Crystal & Symmetry & Case & Theory & Result \\
\hline
Rh-Pd-In compound RhPd$_{2}$In$_{4}$ & I4/mmm & neutral $\mathrm{C_{i}}$, 28-atom cell & HSE & density of states N(E) averaged over approximately E$_{F}$ ± 0.4 eV 0.346 states/eV per atom \\
In$_{4}$N$_{3}$As & P3m1 & (11$\bar{2}$0) surface, 7.3 Å film & r2SCAN+D3(BJ)-ATM & ionisation energy 4.98 eV \\
ScNi$_{2}$B$_{2}$C & I4/mmm & - & r2SCAN+rVV10 & density of states N(E) averaged over approximately E$_{F}$ ± 0.2 eV 0.507 states/eV per atom \\
Ag$_{2}$GeS$_{3}$ & Cmc2$_{1}$ & $\mathrm{Bi_{Ge}}$, 1 in 6 & r²SCAN & substitution energy E$_{sub}$ 1.15 eV \\
Pd-Au-Ag compound PdAu$_{4}$Ag$_{3}$ & - & (100)-oriented film, about 10 Å thick ({110} on the underlying tetragonal axes), with Cu for the outermost Ag & optPBE-vdW & work function Φ 5.13 eV \\
NiAsO$_{4}$ & I4$_{1}$md & (110) surface, 13.2 Å film & GAM & total magnetic moment per atom 0.17 μ_B/atom \\
cadmium mercury vanadium oxide (CdHgV$_{2}$O$_{6}$) & P1 & - & r2SCAN+D3(BJ) & bulk elastic modulus 55 GPa \\
yttrium lutetium oxide (YLuO$_{3}$) & R$\bar{3}$ & (0001) surface, 9.9 Å film & HISS & CBM depth below vacuum 0.81 eV \\
Mg8Ga2SnPb & I4/mmm & - & r²SCAN & enthalpy of formation -0.16 eV per atom \\
strontium copper oxide (SrCuO$_{2}$) & Cmmm & - & SevenNet-0 (machine-learned potential) & G$_{H}$ 58.37 GPa; isotropic Young's modulus in the Voigt–Reuss–Hill (VRH) scheme 148.6 GPa; elastic constant C$_{11}$ 225.1 GPa; elastic constant C$_{12}$ 118.6 GPa; elastic constant C$_{13}$ 44.87 GPa; elastic constant C$_{33}$ 156.0 GPa \\
AgSO$_{4}$ & I$\bar{4}$ & - & r²SCAN & density of states N(E) averaged over approximately E$_{F}$ ± 0.4 eV 0.401 states/eV per atom \\
Sc5Ir4Ga & P4/mmm & - & optB88-vdW & theoretical electronic gap between occupied and empty levels 0.000 eV \\
zirconium tantalum tungsten carbide (ZrTaW$_{2}$C$_{4}$) & P2$_{1}$/m & (010) surface, 4.7 Å film & GGA-PBEsol & surface energy per unit area 3.24 J m-2 \\
Gd$_{2}$Pd$_{4}$SiGe$_{3}$ & Amm2 & - & SevenNet-0 (machine-learned potential) & V/N 18.5 Å^3/atom \\
Co-Ga-Al compound CoGa$_{2}$Al$_{6}$ & P$\bar{6}$2m & (10$\bar{1}$0) surface, 11.8 Å film & LDA & work function Φ 4.43 eV \\
AuCu2SbS4 & I-42m & Cd substituting for Au, 1 in 4 & GGA-PBEsol & substitution energy E$_{sub}$ -1.07 eV \\